- amorphous Ga2O3, O atom (neighbours Ga at 1.86 Å (which has 5 O), Ga at 1.88 Å (4 O), Ga at 2.01 Å (4 O); 2.1 Å from the defect) at an O vacancy (charge +2; the missing O was bonded to 3 Ga; nearest metals Ga at 1.9 Å, Ga at 2.2 Å, Ga at 2.9 Å, Ga at 3.0 Å and Ga at 3.2 Å), 1 eV broadening, energy scale calibrated to ZnO's measured peak: LAK with a full core hole on r²SCAN geometries (remark: not checked against measurements; a learned potential made the glass; includes a lasting rearrangement of the glass) O K-edge XANES peak height (absolute cross section, peak 1 of 4) 1.39 Mb, O K-edge XANES peak height (absolute cross section, 2nd of 4 peaks) 0.72 Mb, O K-edge absorption cross section at the 3rd of 4 peaks 0.55 Mb, O K-edge absorption cross section at the 4th of 4 peaks 0.59 Mb
- amorphous indium-zinc oxide (2:1 In:Zn), O atom (neighbours Zn at 1.96 Å (which has 4 O), In at 2.16 Å (5 O), In at 2.31 Å (5 O), In at 2.38 Å (6 O); 2.37 Å from the defect) at an O vacancy (charge +2; the missing O was bonded to 4 In; nearest metals In at 2.0 Å, In at 2.1 Å, In at 2.3 Å, In at 2.6 Å and In at 3.4 Å), broadening of 1 eV, energy axis shifted so the ZnO peak matches experiment: LAK with a full core hole on r²SCAN geometries (remark: not checked against measurements; a learned potential made the glass) O K-edge XANES peak height (absolute cross section, peak 1 of 3) 0.92 Mb, O K-edge XANES peak height (absolute cross section, 2nd of 3 peaks) 0.57 Mb, O K-edge absorption cross section at the 3rd of 3 peaks 0.38 Mb
- amorphous InGaZnO_x (In/Ga/Zn molar ratio 3/2/1), O atom (neighbours Ga at 1.92 Å (which has 4 O), In at 2.27 Å (6 O), Zn at 2.28 Å (5 O), In at 2.33 Å (6 O), In at 2.51 Å (6 O)), quenched sample no. 5, free of defects, convolved with a 1 eV broadening function, energies calibrated on the observed peak of ZnO: r²SCAN with a full core hole (remark: not checked against measurements; a learned potential made the glass) O K-edge XANES peak height (absolute cross section, peak 1 of 4) 1.07 Mb, O K-edge XANES peak height (absolute cross section, 2nd of 4 peaks) 0.79 Mb, O K-edge absorption cross section at the 3rd of 4 peaks 0.82 Mb, O K-edge absorption cross section at the 4th of 4 peaks 0.54 Mb
- amorphous InGaZnO_x (In/Ga/Zn molar ratio 1/4/1), O atom (neighbours Ga at 1.95 Å (which has 5 O), Ga at 2.10 Å (5 O), In at 2.14 Å (5 O), In at 2.17 Å (6 O); 2.45 Å from the defect) at an O vacancy (charge 0; the missing O was bonded to 1 In, 2 Ga and 1 Zn; nearest metals Ga at 1.5 Å, Zn at 1.7 Å, Ga at 2.3 Å, In at 2.3 Å and Ga at 3.5 Å), broadening of 1 eV, energy axis shifted so the ZnO peak matches experiment: r²SCAN with a full core hole (remark: not checked against measurements; a learned potential made the glass) O K-edge XANES peak height (absolute cross section, peak 1 of 4) 1.16 Mb, O K-edge XANES peak height (absolute cross section, 2nd of 4 peaks) 0.64 Mb, O K-edge absorption cross section at the 3rd of 4 peaks 0.77 Mb, O K-edge absorption cross section at the 4th of 4 peaks 0.46 Mb
- amorphous InGaZnO_x (In/Ga/Zn molar ratio 1/2/1), O atom (neighbours Ga at 1.85 Å (which has 4 O), Ga at 1.94 Å (5 O), In at 2.20 Å (6 O)), quenched sample no. 6, free of defects, convolved with a 1 eV broadening function, energies calibrated on the observed peak of ZnO: LAK with a full core hole on r²SCAN geometries (remark: not checked against measurements; a learned potential made the glass) O K-edge XANES peak height (absolute cross section, peak 1 of 4) 1.28 Mb, O K-edge XANES peak height (absolute cross section, 2nd of 4 peaks) 0.64 Mb, O K-edge absorption cross section at the 3rd of 4 peaks 0.59 Mb, O K-edge absorption cross section at the 4th of 4 peaks 0.47 Mb
- amorphous indium-zinc oxide (1:2 In:Zn), O atom (neighbours Zn at 1.86 Å (which has 3 O), Zn at 1.90 Å (4 O), Zn at 1.94 Å (4 O); 3.28 Å from the defect) at an O vacancy (charge 0; the missing O was bonded to 1 In and 3 Zn; nearest metals In at 1.3 Å, Zn at 1.7 Å, Zn at 2.4 Å, Zn at 2.6 Å and Zn at 3.5 Å), broadening of 1 eV, energy axis shifted so the ZnO peak matches experiment: r²SCAN with a full core hole (remark: not checked against measurements; a learned potential made the glass) O K-edge XANES peak height (absolute cross section, peak 1 of 3) 1.04 Mb, O K-edge XANES peak height (absolute cross section, 2nd of 3 peaks) 0.43 Mb, O K-edge absorption cross section at the 3rd of 3 peaks 0.39 Mb
- amorphous indium-zinc oxide (5:1 In:Zn), mean spectrum of 8 random O atoms, quenched sample no. 7, free of defects, convolved with a 1 eV broadening function, energies calibrated on the observed peak of ZnO: r²SCAN with half a core hole (remark: not checked against measurements; a learned potential made the glass) O K-edge XANES peak height (absolute cross section, peak 1 of 2) 1.01 Mb, O K-edge XANES peak height (absolute cross section, 2nd of 2 peaks) 0.82 Mb
- amorphous In-Ga oxide (In:Ga = 1:5), mean spectrum of 64 random O atoms, defect-free, 1 eV broadening, energy scale calibrated to ZnO's measured peak: r²SCAN with half a core hole (remark: not checked against measurements; a learned potential made the glass) O K-edge XANES peak height (absolute cross section, peak 1 of 2) 1.02 Mb, O K-edge XANES peak height (absolute cross section, 2nd of 2 peaks) 0.92 Mb
- amorphous Ga-Zn oxide (Ga:Zn = 1:1), O atom (neighbours Ga at 1.81 Å (which has 4 O), Zn at 1.91 Å (4 O), Zn at 1.96 Å (4 O); 2.28 Å from the defect) at an O vacancy (charge +2; the missing O was bonded to 2 Ga and 1 Zn; nearest metals Ga at 2.0 Å, Ga at 2.1 Å, Zn at 2.1 Å, Ga at 2.2 Å and Ga at 3.2 Å), 1 eV broadening, energy scale calibrated to ZnO's measured peak: LAK with a full core hole on r²SCAN geometries (remark: not checked against measurements; a learned potential made the glass; includes a lasting rearrangement of the glass) O K-edge XANES peak height (absolute cross section, peak 1 of 2) 1.08 Mb, O K-edge XANES peak height (absolute cross section, 2nd of 2 peaks) 0.44 Mb
- amorphous InGaZnO_x (In/Ga/Zn molar ratio 1/3/6), O atom (of a hydroxyl; neighbours Zn at 1.96 Å (which has 4 O), In at 2.03 Å (4 O); H at 0.993 Å; 0.99 Å from the defect) at interstitial H (charge +1; as a hydroxyl; nearest metals Zn at 2.5 Å, Ga at 2.7 Å, In at 2.8 Å, Zn at 3.0 Å and Zn at 3.1 Å), broadening of 1 eV, energy axis shifted so the ZnO peak matches experiment: LAK with a full core hole on r²SCAN geometries (remark: not checked against measurements; a learned potential made the glass) O K-edge XANES peak height (absolute cross section, peak 1 of 2) 1.21 Mb, O K-edge XANES peak height (absolute cross section, 2nd of 2 peaks) 0.49 Mb
- amorphous gallium-zinc oxide (1:5 Ga:Zn), O atom (neighbours Ga at 1.90 Å (which has 4 O), Zn at 2.00 Å (4 O), Zn at 2.03 Å (4 O), Zn at 2.12 Å (4 O)), quenched sample no. 5, free of defects, convolved with a 1 eV broadening function, energies calibrated on the observed peak of ZnO: r²SCAN with half a core hole (remark: not checked against measurements; a learned potential made the glass) O K-edge XANES peak height (absolute cross section, peak 1 of 2) 1.34 Mb, O K-edge XANES peak height (absolute cross section, 2nd of 2 peaks) 0.61 Mb
- amorphous In-Zn oxide (In:Zn = 1:5), O atom (neighbours Zn at 1.96 Å (which has 4 O), Zn at 1.97 Å (4 O), In at 2.18 Å (6 O), Zn at 2.35 Å (5 O)), defect-free, quenched sample 6, 1 eV broadening, energy scale calibrated to ZnO's measured peak: r²SCAN with half a core hole (remark: not checked against measurements; a learned potential made the glass) O K-edge XANES peak height (absolute cross section, peak 1 of 3) 0.97 Mb, O K-edge XANES peak height (absolute cross section, 2nd of 3 peaks) 1.06 Mb, O K-edge absorption cross section at the 3rd of 3 peaks 0.65 Mb